Computed values

rhombohedral Sc$_4$PtAg$_2$In intermetallic (R$\bar{3}$m, no. 166), (0001)-oriented surface, Sc-terminated, with Pt beneath and, on the other side, Ag-terminated, with Sc beneath | DFT-r2SCAN | averaged surface energy E$_{surf}$: 1.34 J/m^2 | average of the principal surface stresses (mean of both faces, tension positive): 1.1 N/m
monoclinic AlCl3 (aluminum chloride) (C2/m), (010) surface, terminated by half a layer of Cl, with Al beneath, from the bulk band edges | r²SCAN+rVV10 | conduction band minimum below the vacuum level: 3.4 eV